Task: estimate the GGA-PBEsol result for Mn substituting for Al at the Σ5 (310)[001] symmetric tilt grain boundary in θ-CuAl2 (2.2 solute atoms per nm²) (remark: may include another fault beside the boundary).
Answer: magnetic moment of the Mn solute 3.32 μB